Computed values

TiTaC (space group R3m) by AM05 → electronic DOS in a window of about ±0.4 eV centered on the Fermi energy 0.671 states/eV per atom
Ca2AgAl7 (space group P4mm), V(Al)^0 defect (site 4 of 5), supercell of 40 atoms by hybrid DFT (HSE06) → electronic DOS in a window of about ±0.4 eV centered on the Fermi energy 0.241 states/eV per atom
HfSn2S2Te3Se (space group P1) by HSE06+D3(BJ) (remark: doubtful: it relaxed to a cell whose proportions differ from the given one's by over 8%) → electronic DOS in a window of about ±0.4 eV centered on the Fermi energy 0.189 states/eV per atom
CrTi2Ge2 (space group P4/mbm), Ta(Ti) defect, on 1 of 12 sublattice sites by DFT (r2SCAN) → electronic DOS in a window of about ±0.4 eV centered on the Fermi energy 0.520 states/eV per atom